Computed values

[r²SCAN+rVV10] cubic K2O (110) covered by orthorhombic GeS (001): work of interfacial separation = 1.05 J/m2, d_min (film–substrate) = 1.73 Å, interface dipole barrier = 2.14 eV
[a dielectric-dependent hybrid+SOC] Ca0.5Pb0.5SnO3/AgNbO3 on SrTiO3(001) (remark: this method failed a lab check: barrier for electrons): conduction band offset of AgNbO3 with respect to Ca0.5Pb0.5SnO3 = -1.401 eV
[r²SCAN+rVV10 with HSE06 band edges] hexagonal ScB2 (10-11)/tetragonal CuBSe2 (101) (remark: this method failed a lab check: a barrier's change between two metals on one substrate): n-type Schottky barrier = 1.56 eV, p-type Schottky barrier = 0.78 eV
[r²SCAN+rVV10] P63/mmc TaS2(0001) on Pn-3m Cu2O(111): d_min (film–substrate) = 2.22 Å, interface dipole barrier = 1.34 eV
[r²SCAN+rVV10 with HSE06 band edges] trigonal GeO2 (10-10)/tetragonal Rb2HgO2 (110) heterointerface: valence band offset of GeO2 with respect to Rb2HgO2 = -1.66 eV, conduction band offset of GeO2 with respect to Rb2HgO2 = 0.38 eV
[r²SCAN+rVV10] GeO2 on Ge(001) (remark: an idealized interface; not checked against measurements): relaxed-ion inverse interface capacitance = 0.7 m²/F, ΔEOT (relaxed ions) = 0.2 Å
[r²SCAN+rVV10] P63mc BeO(11-20) on Im-3m Mo(100) (remark: this method missed its lab check): film's out-of-plane static permittivity = 6.70
[r²SCAN+rVV10 with HSE06 band edges] F-43m InAs(100) on I4/mcm SrS2(001): valence band offset of InAs with respect to SrS2 = 0.28 eV, conduction band offset of InAs with respect to SrS2 = -1.80 eV
[r²SCAN with HSE06 band edges] Zr contact on InAs (110) (remark: this method failed a lab check: a barrier's change between two contacts on one III–V crystal; this method failed a lab check: a barrier's change between two nitrides or other such compounds on Si or Ge): n-type Schottky barrier = -0.42 eV, p-type Schottky barrier = 0.67 eV
[a dielectric-dependent hybrid+SOC] BaHfxGe1−xO3 (x = 0.5)–LaScxLu1−xO3 (x = 0.5) heterointerface, coherently strained to (001)-oriented LaSc0.5Lu0.5O3 (remark: this method failed a lab check: barrier for electrons): conduction band offset of LaSc0.5Lu0.5O3 with respect to BaHf0.5Ge0.5O3 = 0.847 eV
[hybrid DFT (HSE06)] In_Si substitutional defect at the interface between Al(001) and Si(001), incorporated dose: 1.69x10^14 at/cm2 (remark: another sort of site lies lower; a lone dopant may differ; an idealized interface; the same calculation in r2SCAN failed its lab check): ΔSBH for electrons (doped − undoped) = -0.02 eV
[r²SCAN+rVV10] zircon-type HfSiO4 (110) covered by monoclinic LaNbO4 (010): work of interfacial separation = 1.00 J/m2, d_min (film–substrate) = 2.03 Å, interface dipole barrier = -0.72 eV
[r²SCAN+rVV10 with HSE06 band edges] 2D heterostructure WSeTe/PtSe2: conduction band offset of WSeTe with respect to PtSe2 = 0.780 eV
[r²SCAN+rVV10 with HSE06 band edges] orthorhombic InBr (110)/tetragonal Sr4P2O (001) heterointerface: valence band offset of InBr with respect to Sr4P2O = -1.23 eV, conduction band offset of InBr with respect to Sr4P2O = -1.83 eV
[r²SCAN+rVV10 with HSE06 band edges] P63/mmc MoTe2(0001) on C2/m Sc2Si2O7(010): valence band offset of MoTe2 with respect to Sc2Si2O7 = 2.05 eV, conduction band offset of MoTe2 with respect to Sc2Si2O7 = -3.12 eV
[r²SCAN+rVV10 with HSE06 band edges] TiO2 (100) [P42/mnm]/half-Heusler ZrCoBi (110) heterointerface: valence band offset of TiO2 with respect to ZrCoBi = -2.45 eV, conduction band offset of TiO2 with respect to ZrCoBi = -0.37 eV
[r²SCAN+rVV10 with HSE06 band edges] monoclinic PbTi3O7 (100)/monoclinic Sr2B2O5 (001) heterointerface: valence band offset of PbTi3O7 with respect to Sr2B2O5 = 0.98 eV, conduction band offset of PbTi3O7 with respect to Sr2B2O5 = -1.90 eV
[DFT (r2SCAN)] largely disordered Zn3Nb gate on amorphous ZrO2 (remark: a learned potential made the glass; this method failed its lab check): metal gate effective work function = 3.874 eV
[hybrid DFT (HSE06)] cubic CuI (100)/tetragonal CdSnP2 (100) heterointerface, lattice match 3 (remark: not checked against measurements): valence band offset of CuI with respect to CdSnP2 = -0.29 eV, conduction band offset of CuI with respect to CdSnP2 = 1.05 eV
[DFT (r2SCAN)] Y on amorphous SiO2 (remark: a learned potential made the glass): metal gate effective work function = 3.224 eV, workfunction of the detached gate metal = 2.920 eV
[r²SCAN+rVV10 with HSE06 band edges] hcp Er (0001)/hexagonal WS2 (0001) (remark: this method failed a lab check: a barrier's change between two metals on one substrate; 4f levels left out): n-type Schottky barrier = 0.55 eV, p-type Schottky barrier = 0.96 eV
[r²SCAN with HSE06 band edges] crystalline HfAlN2 on amorphous Al2O3 with 4.5 O/nm² between them (remark: a learned potential made the glass; doubtful): p-type Schottky barrier = 4.898 eV
[hybrid DFT (HSE06)] I-42d CdGeAs2(100) on I-42d MgGeP2(001) (remark: not checked against measurements): valence band offset of CdGeAs2 with respect to MgGeP2 = 0.66 eV, conduction band offset of CdGeAs2 with respect to MgGeP2 = -0.96 eV
[a dielectric-dependent hybrid+SOC] SrTiO3–Sr0.5Pb0.5Hf0.75Ti0.25O3 heterointerface, coherently strained to (001)-oriented KTaO3 (remark: this method failed a lab check: barrier for electrons): conduction band offset of Sr0.5Pb0.5Hf0.75Ti0.25O3 with respect to SrTiO3 = 0.868 eV